When KGaSiSeS3 [No. 1] is calculated with SevenNet-l3i5 (machine-learned potential), the formation enthalpy is -0.8 eV per atom.

When Hf4W [No. 87] is calculated with optB88-vdW, the formation enthalpy is 0.1 eV per atom.

We ran PET-OMat-S (machine-learned potential) on Pb3Ge2Si [No. 156] and found that its second-order elastic constant C44 is 21.80 GPa, its ν_H is 0.253, its speed of sound (longitudinal, polycrystalline) is 3.275 km/s, its shear sound speed (polycrystalline) is 1.882 km/s and its Debye temperature Θ_D from the average sound velocity is 194.8 K.

When BeCdPo2 [No. 31] is calculated with PBEsol, the volume per atom is 30 Å3/atom.

We ran TASK on Sr3S2Te [P-3m1] and found that its m_e* is 0.41 m_e.

We ran HISS on barium stannate [No. 12] and found that its computed energy gap is 4.7 eV. Measurements on BaSnO3 (perovskite, Pm-3m) find a band gap of 3.1 eV.

When Mo2RhNi [No. 123] is calculated with r²SCAN, the volume per atom is 14 Å3/atom.

When Ag2InBS4 [No. 82] (+1% biaxial strain parallel to (001)) is calculated with r²SCAN, the (001) out-of-plane strain is -1.475 %.

When GeS2 [I41/amd] is calculated with r²SCAN (remark: without LO-TO splitting), the highest-frequency Γ mode without LO–TO splitting is 438 cm-1.

When Fr2AsOClF4 [I4mm] is calculated with HSE06 (remark: doubtful: it includes the strain energy of another functional's geometry), the mixing energy relative to Fr2AsOF5 and Fr2AsOCl5 in the I4mm structure is 27.18 meV atom⁻¹.

We ran r²SCAN on ordered Zn0.5Cd0.5O2 [No. 14] and found that its volume per atom is 11 Å3/atom.

We ran PBEsol on Ag3In2GaO6 [No. 12] (remark: doubtful) and found that its hole effective mass m_h* harmonically averaged over directions is 0.797 m_e.